crystal  space group  system  functional  result
Hf4C3Si  P63/mmc  -  DFT (PBEsol)  ΔHf -0.96 eV/atom
Zr2SiGeO8  Pmmm, #47  -  HSE06@PBE  calculated VBM–CBM gap 3.29 eV
CuBr  F-43m, #216  lattice fixed to that of CuCl  DFT (PBE)  average nearest-neighbor distance ⟨dNN⟩ 2.356 Å; mean Br-site bond distance (CN = 4) 2.356 Å
Fe3CrO6  R3, #146  -  CHGNet 0.3.0 (machine-learned potential)  lowest Γ-point phonon frequency excluding acoustic modes (imaginary reported as negative) 147.3 cm^-1